DFT results

Crystal	Symmetry	Method	Result
Zr2HfS4Se2	P-3m1	r²SCAN+D3(BJ)	hole mass (harmonic mean over directions) 0.343 m_e; median energy of the optical transitions 3.974 eV
W2MoHfSi4	Pmmm	hybrid DFT (HSE06)	volume 15 Å³/atom